DFT results

hexagonal GeTe [P63mc, no. 186]
functional: DFT (LDA)
remark: doubtful: it includes the strain energy of another functional's geometry
total energy with respect to the R3m structure: 181.6 meV atom⁻¹

PbTiO3 [Amm2]
functional: DFT-r2SCAN
remark: doubtful: it includes the strain energy of another functional's geometry
total energy with respect to the R3m structure: -0.55 meV atom⁻¹

cubic SiSn [Pm-3m, no. 221]
functional: revTPSS
remark: doubtful: it includes the strain energy of another functional's geometry
total energy with respect to the R3m structure: 146.5 meV atom⁻¹

hexagonal BN [P63/mmc, no. 194]
functional: DFT (LDA)
remark: doubtful: it includes the strain energy of another functional's geometry
total energy with respect to the R3m structure: 2.08 meV atom⁻¹

B1 SiC
functional: GFN1-xTB (tight binding)
total energy with respect to the R3m structure: 827.1 meV atom⁻¹

trigonal MgZnO2 [P3m1, no. 156]
functional: DFT (LDA)
total energy with respect to the R3m structure: -21.13 meV atom⁻¹

orthorhombic ZnGeN2 [Pna21, no. 33]
functional: DFT-PBE
total energy with respect to the R3m structure: -179.8 meV atom⁻¹

orthorhombic perovskite BaTiO3
functional: DFT-PBE
total energy with respect to the R3m structure: 0.47 meV atom⁻¹

zinc-blende ZnS [F-43m, no. 216]
functional: DFT-r2SCAN
remark: doubtful: it includes the strain energy of another functional's geometry
total energy with respect to the R3m structure: -0.75 meV atom⁻¹

LiAgO [I4/mmm], started as I4/mmm
functional: DFT-PBE
total energy with respect to the R3m structure: -221.7 meV atom⁻¹

spinel MgGa2O4 [Fd-3m]
functional: GFN1-xTB (tight binding)
total energy with respect to the R3m structure: 55.12 meV atom⁻¹

CuAu-ordered GaAlN2 [P-4m2]
functional: WC
remark: doubtful: it includes the strain energy of another functional's geometry
total energy with respect to the R3m structure: -3.07 meV atom⁻¹

6H-CdI2 [P3m1, no. 156]
functional: PBE+D3
total energy with respect to the R3m structure: -1.25 meV atom⁻¹

cubic BiSb [Fm-3m, no. 225]
functional: DFT-PBEsol
remark: doubtful: it includes the strain energy of another functional's geometry
total energy with respect to the R3m structure: 26.53 meV atom⁻¹

CdZnS2 [P3m1]
functional: DFT-PBE
total energy with respect to the R3m structure: 1.31 meV atom⁻¹

monoclinic InSe
functional: PBEsol+D3(BJ)
remark: doubtful: it includes the strain energy of another functional's geometry
total energy with respect to the R3m structure: -27.69 meV atom⁻¹

rock-salt GeSe [Fm-3m, no. 225]
functional: DFT-PBE
total energy with respect to the R3m structure: 20.17 meV atom⁻¹

γ-CuI [F-43m]
functional: PBE+D3(BJ)
total energy with respect to the R3m structure: -1.75 meV atom⁻¹

CaBi2O4 [Imma]
functional: CHGNet 0.3.0 (machine-learned potential)
total energy with respect to the R3m structure: -11.00 meV atom⁻¹

InGaO2 [Pna21]
functional: r2SCAN+rVV10
remark: doubtful: it includes the strain energy of another functional's geometry
total energy with respect to the R3m structure: -34.81 meV atom⁻¹

rhombohedral GeSb2S4 [R-3m, no. 166]
functional: PET-MAD-S 1.6 (machine-learned potential)
remark: doubtful: it includes the strain energy of another functional's geometry
total energy with respect to the R3m structure: 148.7 meV atom⁻¹